Simulation summary

formula  method  result
threefold-coordinated oxygen vacancy adjacent to Mg in HfO2 at Δμ(O) = −3 eV  VASP (PBEsol, Makov-Payne)  adiabatic detrapping energy of the first captured electron 0.669 eV; photoionization energy of the first trapped electron 1.70 eV; Eb 1.79 eV
fourfold-coordinated vacancy adjacent to two Ti dopants in ZrO2 at Δμ(O) = −2.45 eV  Ours   (r2SCAN, Freysoldt)  adiabatic detrapping energy of the first captured electron 1.39 eV; structural relaxation energy associated with the first electron 0.970 eV
four-coordinate vacancy with Sn and Al neighbors in Y2O3 (Δμ(O) = −4 eV)  VASP (PBEsol, Makov-Payne)  adiabatic detrapping energy of the first captured electron 2.52 eV; effective electron correlation energy U -0.266 eV